- Bi1 Sb3 Se1 Te5 (Pm): r2SCAN+D3(BJ) average nearest-neighbor distance at the 6-coordinate Bi site 3.103 Å
- Bi1 N3 Nb3 Ta1 (Cm): DFT (r2SCAN) average nearest-neighbor distance at the 6-coordinate Bi site 3.048 Å